First-principles data

* monoclinic Mg2FeZn2O5 in C2/m, #12: r²SCAN computed E_CBM − E_VBM over the mesh k-points only (may exceed the true Eg, taken as 0 if below 0.1 eV) 0.00 eV
* InGa2AlP4 in Cm: PBE length of lattice vector a 13.17 Å, lattice parameter b 3.966 Å, lattice parameter c 6.891 Å, crystallographic density Dx 3.796 g/cc, mean nearest-neighbour distance 2.400 Å, conventional unit cell angle β 99.95 deg
* monoclinic HfZrCoP in Pm, #6: TPSS (remark: doubtful: it includes the strain energy of another functional's geometry) ΔHf -1.0 eV atom⁻¹
* orthorhombic SrPtZn in Ima2, #46, +1.6% (001) biaxial strain: SevenNet-l3i5 (machine-learned potential) atomic volume 23 Å3/atom